First-principles data

At the r²SCAN level, NbSi3 in contact with a-ZrO2 (remark: a learned potential made the glass; this method failed a lab check: effective work function on HfO₂) shows an effective workfunction Φ_eff of 3.90 eV.

At the r2SCAN+rVV10 with HSE06 band edges level, PdSe(001) on SrHBr(001) shows a valence band lineup (PdSe measured from SrHBr) of 1.57 eV and a conduction band lineup (PdSe measured from SrHBr) of -2.30 eV.